| Formula | Symmetry | System | Functional | Remark | Formation energy ΔEf with the Fermi level at the center of the bandgap [eV] |
|---|---|---|---|---|---|
| chalcopyrite AgInTe2 | - | Ag vacancy (V(Ag)), growth conditions most conducive to defect formation | r2SCAN+rVV10 with HSE06 band edges | - | 0.07 |
| huntite-type NdGa3(BO3)4 | - | Nd vacancy (V(Nd)), growth conditions most conducive to defect formation | r2SCAN with HSE06 band edges | further charges may be stable | 0.76 |
| ordered ZnTe0.8S0.2 | Imm2 | substitutional Eu impurity at the Zn site (Eu(Zn)), Wyckoff 2a (0, 0, 0), at the chemical potential limit that most favors the defect | r2SCAN+rVV10 with HSE06 band edges | - | 0.80 |
| RbSbS2 | P-1 | substitutional F impurity at the S site (F(S)), Wyckoff 2i, x = 0.33, y = 0.98, z = 0.37, growth conditions giving the defect its lowest formation energy | r2SCAN+rVV10 with HSE06 band edges | - | 0.67 |
| BiSbTe3 | P2/m | substitutional Pb impurity at the Bi site (Pb(Bi)), growth conditions most conducive to defect formation | r2SCAN+rVV10 with HSE06 band edges | - | -0.02 |
| NaZnP | P4/nmm | Na vacancy (V(Na)), growth conditions most conducive to defect formation | r2SCAN with HSE06 band edges | - | 0.13 |
| ScAl3C3 | P63/mmc | substitutional Mg impurity at the Sc site (Mg(Sc)), growth conditions most conducive to defect formation | r2SCAN with HSE06 band edges | - | 0.10 |
| h-BN | - | substitutional Co impurity at the B site (Co(B)), growth conditions most conducive to defect formation | r2SCAN+rVV10 with HSE06 band edges | - | 4.78 |
| Y2(CN2)3 | C2/m | substitutional La impurity at the Y site (La(Y)), in equilibrium with the host's decomposition products | r2SCAN with HSE06 band edges | - | 0.19 |
| ordered CdSn0.5Si0.5As2 | I-4 | As vacancy (V(As)), growth conditions most conducive to defect formation | r2SCAN+rVV10 with HSE06 band edges | - | 1.76 |
| Ca2SnO4 | Pbam | F on O's site, site 4h at 0.14 0.81 0.5, in the growth that favours it most | r2SCAN with HSE06 band edges | - | -0.08 |
| AgMnO4 | P21/c | native Mn interstitial (Mn(i)), in equilibrium with the host's decomposition products | r2SCAN with HSE06 band edges | - | 2.11 |
| kyawthuite (BiSbO4) | - | substitutional Pb impurity at the Bi site (Pb(Bi)), growth conditions most conducive to defect formation | r2SCAN with HSE06 band edges | - | 0.69 |
| LiTlS | P4/nmm | native Li interstitial (Li(i)), growth conditions most conducive to defect formation | r2SCAN+rVV10 with HSE06 band edges | - | 0.63 |
| ordered W0.5Mo0.5S2 | Cmm2 | W-on-Mo antisite (W(Mo)), growth conditions most conducive to defect formation | r2SCAN+rVV10 with HSE06 band edges | - | 0.04 |
| zinc-blende GaAs | F-43m | substitutional Bi impurity at the Ga site (Bi(Ga)), growth conditions most conducive to defect formation | r2SCAN with HSE06 band edges | further charges may be stable | 1.75 |
| Hg2ZnTe3 | Cc | Te-on-Zn antisite (Te(Zn)), growth conditions most conducive to defect formation | r2SCAN+rVV10 with HSE06 band edges | - | 1.61 |
| Sc3InS6 | R3 | S-on-In antisite (S(In)), growth conditions most conducive to defect formation | r2SCAN with HSE06 band edges | - | 1.91 |
| delafossite CuInO2 | - | substitutional vanadium impurity at the Cu site, growth conditions most conducive to defect formation | r2SCAN with HSE06 band edges | further charges may be stable | 4.45 |
| KCu3Te2 | C2/m | F on Te's site, site 4i at 0.48 0 0.75, in the growth that favours it most | r2SCAN with HSE06 band edges | - | 1.22 |
| MgZnSeS | R3m | Cr on Mg's site, in the growth that favours it most | r2SCAN with HSE06 band edges | - | 0.80 |
| ordered CuGa0.5Al0.5O2 | P-3m1 | substitutional Si impurity at the Al site (Si(Al)), growth conditions most conducive to defect formation | r2SCAN with HSE06 band edges | - | 1.96 |
| YAl7N8 | Cm | substitutional Mg impurity at the Al site (Mg(Al)), Wyckoff 2a (0.1, 0, 0.67), at the chemical potential limit that most favors the defect | r2SCAN with HSE06 band edges | further charges may be stable | 0.09 |
| Sr3Te2S | I4/mmm | H interstitial (H(i)), growth conditions most conducive to defect formation | r2SCAN+rVV10 with HSE06 band edges | - | 1.64 |